Computed values

Crystal	Symmetry	Case	Method	Remark	Result
aqueous cleavage of the Si-O bond of Si(NH2)2(OH)-OSiH3 (a cluster model of silicon oxynitride) by HO2⁻ (keeping its O-O bond)	-	3 additional explicit H₂O, etchant at 1 mol L⁻¹, associative reaction path	r2SCAN-D4/SMD//B3LYP-D4	this method missed its lab check	free energy of the pre-reaction complex with respect to the isolated reactants at 25 °C -6.8 kJ/mol; G(TS1) − G(separated reactants) for Si–O bond formation with H transfer at 25 °C 39.0 kJ/mol; Gibbs free energy at 25 °C of adduct intermediate Int1 referenced to the infinitely separated reactants 5.2 kJ/mol; ΔG‡(TS2, H transfer) measured from the separated reactants at 25 °C 12.3 kJ/mol; free energy of intermediate 2 (an adduct) with respect to the isolated reactants at 25 °C -11.7 kJ/mol; relative Gibbs energy of the third transition state (Si-O bond formation, 25 °C, separated reactants = 0) 28.9 kJ/mol
interstitial O at the interface between SiO2 and Si0.5Ge0.5(001) strained to the Si lattice	-	on the a-SiO2 side, 2.4 Å from interface 1, bonds to Si: 2 at charge 0, 2 at charge -2	TASK	one site in one model; one charge is only metastable; includes a wider rearrangement of the stack; the defect moves or rebonds away from this site; not converged with the cell's size; its depth differs with its charge; the same calculation in HSE06 missed its lab check	trap energy ET − EV for the 0/-2 transition, with respect to the Si0.5Ge0.5 valence band -1.06 eV; trap energy ET − EV for the -1/-2 transition, with respect to the Si0.5Ge0.5 valence band -1.60 eV
macedonite (O3PbTi)	-	cerium incorporated on the lead sublattice	HSE06	-	shortest Ce–O separation, defect charge +2 2.25 Å; off-center displacement of Ce (charge state +2) 0.18 Å; shortest Ce–O separation, defect charge +1 2.44 Å; off-center displacement of Ce (charge state +1) 0.02 Å
gas-phase reaction WOCl3F + HF → WOCl2F2 + HCl	-	-	ωB97M-V//ωB97X-D3(BJ)	this method missed its lab check on transition metals' reaction enthalpies	enthalpy of reaction at 298 K -31.1 kJ/mol; ΔrG(100 °C, 1 bar) -29.9 kJ/mol; ΔrG(200 °C, 1 bar) -29.5 kJ/mol; ΔrG(300 °C, 1 bar) -29.2 kJ/mol; ΔrG(400 °C, 1 bar) -28.8 kJ/mol
O vacancy near the interface of HfO2/SiO2 on Si(001) (model 2)	-	a-HfO2 region, 0.3 Å from interface 3 (second interface of SiO2 with HfO2), 3-fold coordinated to Hf	HSE06	one site in one model; this method missed its lab check	isotropic Hf-177 hyperfine coupling constant of the atom with the largest spin density, charge state +1 220.8 MHz
individual Sn atom on the (111) surface of Cu	-	-	r2SCAN+rVV10	this method missed its lab check on barriers	surface migration energy by the hopping mechanism, easiest direction 0.047 eV
zinc blende GaP	F-43m, #216	phosphorus-site vacancy, μ_tot(q = 0) = 1 μB, μ_tot(q = -1) = 0 μB	DD-r2SCAN	one charge is never the lowest (negative U); one vibration describes it poorly; such barriers missed their lab check, and real ones can be far lower	Eb,n (classical, CC diagram, q = 0 before capture) 0.46 eV; electron capture barrier from Marcus theory (initial charge state 0) 0.12 eV; Marcus barrier height for hole trapping at the defect with charge -1 0.07 eV
elementary step MoOCl3* + * → MoOCl2* + Cl* on Mo5Si3(110) with Si termination	-	-	rev-vdW-DF2	this method missed its lab check; the barrier may be too low, as DFT didn't follow the whole path	TS energy vs. gas-phase reactant -3.25 eV